Compound & Space group & Method & Centre of the filled O p states [eV] \\
\hline
LaRhO3 & Pnma & r²SCAN & -3.95 \\
CaTaO3 & Pnma & r²SCAN & -6.96 \\
Rh$_2$MoO$_6$ & P4$_2$/mnm & r²SCAN & -4.83 \\